Calculated properties

We ran DFT-r2SCAN on orthorhombic LaBiTeO6 in No. 19 and found that its shear modulus is 39 GPa and its Young's modulus is 105 GPa.